First-principles data

At the r2SCAN level, an In atom (bonded to 6 O; 2.80 Å from the defect) at interstitial H (charge -1; as a hydroxyl; nearest metals In at 2.5 Å, Zn at 2.5 Å, In at 2.8 Å, Ga at 2.9 Å and In at 3.0 Å) in low-density a-InGaZnO4 (ρ = 4.75 g/cm³) (remark: such values missed their lab check, which had only other elements; a learned potential made the glass; metals trap two of the electrons, and in HSE06 such forms are almost never as stable as charge +1) shows a quadrupole coupling C_Q of ¹¹⁵In of -112 MHz and a field-gradient asymmetry η of 0.82.
At the r2SCAN level, an In atom (bonded to 5 O at 2.09 to 2.35 Å) in amorphous indium gallium zinc oxide with an atomic ratio of In:Ga:Zn = 4:2:3 (quenched structure 2, no defects) (remark: such values missed their lab check, which had only other elements; a learned potential made the glass) shows a quadrupole coupling C_Q of ¹¹⁵In of -175 MHz and a field-gradient asymmetry η of 0.46.
At the r2SCAN with semicore states level, an In atom (bonded to 5 O at 2.04 to 2.34 Å) in amorphous indium gallium zinc oxide with an atomic ratio of In:Ga:Zn = 3:1:2 (quenched structure 7, no defects) (remark: such values missed their lab check, which had only other elements; a learned potential made the glass) shows a quadrupole coupling C_Q of ¹¹⁵In of -398 MHz.
At the r2SCAN level, an In atom (bonded to 6 O; 3.98 Å from the defect) at an O vacancy holding one H (charge +1; as H on metal; the missing O was bonded to 1 In and 3 Zn; nearest metals In at 2.0 Å, Zn at 2.1 Å, Zn at 2.2 Å, Zn at 2.7 Å and Zn at 3.2 Å) in amorphous indium gallium zinc oxide with an atomic ratio of In:Ga:Zn = 3:1:1 (remark: such values missed their lab check, which had only other elements; a learned potential made the glass) shows a quadrupole coupling C_Q of ¹¹⁵In of 233 MHz and a field-gradient asymmetry η of 0.88.
According to r2SCAN, an In atom (bonded to 6 O at 2.05 to 2.64 Å) in amorphous indium gallium zinc oxide with an atomic ratio of In:Ga:Zn = 4:1:1 (quenched structure 4, no defects) (remark: such values missed their lab check, which had only other elements; a learned potential made the glass) has a quadrupole coupling C_Q of ¹¹⁵In of 236 MHz and a field-gradient asymmetry η of 0.48.
According to r2SCAN, an In atom (bonded to 5 O at 2.04 to 2.28 Å) in In2O3 with an amorphous structure (quenched structure 2, no defects) (remark: such values missed their lab check, which had only other elements; a learned potential made the glass) has a quadrupole coupling C_Q of ¹¹⁵In of -201 MHz and a field-gradient asymmetry η of 0.29.
At the r2SCAN level, an In atom (bonded to 5 O at 2.01 to 2.44 Å) in amorphous InGaO_x (In/Ga = 1/1) (quenched structure 1, no defects) (remark: such values missed their lab check, which had only other elements; a learned potential made the glass) shows a quadrupole coupling C_Q of ¹¹⁵In of 178 MHz and a field-gradient asymmetry η of 0.89.
At the r2SCAN level, an In atom (bonded to 5 O at 2.11 to 2.21 Å) (the higher in coupling of 2 such) in amorphous indium gallium zinc oxide with an atomic ratio of In:Ga:Zn = 2:3:1 (quenched structure 2, no defects) (remark: such values missed their lab check, which had only other elements; a learned potential made the glass) shows a quadrupole coupling C_Q of ¹¹⁵In of -105 MHz and a field-gradient asymmetry η of 0.29.
According to LAK on r2SCAN geometries, an In atom (bonded to 6 O; 3.99 Å from the defect) at an O vacancy holding one H (charge +1; as H on metal; the missing O was bonded to 3 In; nearest metals In at 2.0 Å, In at 2.3 Å, In at 2.4 Å, In at 3.1 Å and In at 3.6 Å) in amorphous indium gallium zinc oxide with an atomic ratio of In:Ga:Zn = 10:1:1 (remark: such values missed their lab check, which had only other elements; a learned potential made the glass) has a quadrupole coupling C_Q of ¹¹⁵In of 134 MHz.
According to LAK on r2SCAN geometries, an In atom (bonded to 6 O; 2.68 Å from the defect) at interstitial H (charge -1; as a hydroxyl; nearest metals Ga at 2.3 Å, Zn at 2.5 Å, In at 2.7 Å, In at 2.8 Å and Zn at 2.8 Å) in amorphous indium gallium zinc oxide with an atomic ratio of In:Ga:Zn = 2:1:1 (remark: such values missed their lab check, which had only other elements; a learned potential made the glass; it may ionize in a larger cell; metals trap two of the electrons, and in HSE06 such forms are almost never as stable as charge +1; includes a lasting rearrangement of the glass) has a quadrupole coupling C_Q of ¹¹⁵In of 139 MHz.
According to r2SCAN with semicore states, an In atom (bonded to 6 O at 2.10 to 2.48 Å) in amorphous InGaO_x (In/Ga = 3/1) (quenched structure 2, no defects) (remark: such values missed their lab check, which had only other elements; a learned potential made the glass) has a quadrupole coupling C_Q of ¹¹⁵In of 250 MHz.
At the LAK on r2SCAN geometries level, an In atom (with a share of the trapped electrons; neighbours O at 2.07, 2.15 and 2.42 Å; nearest metal Zn at 2.80 Å; 2.72 Å from the defect) at interstitial H (charge -1; as a hydroxyl; nearest metals Zn at 2.5 Å, Zn at 2.6 Å, In at 2.7 Å, In at 2.8 Å and Zn at 2.9 Å) in amorphous indium gallium zinc oxide with an atomic ratio of In:Ga:Zn = 1:1:4 (remark: such values missed their lab check, which had only other elements; a learned potential made the glass; it may ionize in a larger cell; metals trap two of the electrons, and in HSE06 such forms are almost never as stable as charge +1) shows a quadrupole coupling C_Q of ¹¹⁵In of -441 MHz and a field-gradient asymmetry η of 0.55.